Calculated properties

Ba4SnSb (I41/amd) was studied in r²SCAN, where its spontaneous magnetization equals 0.038 T and its spin polarisation P(E_F) equals 44 %.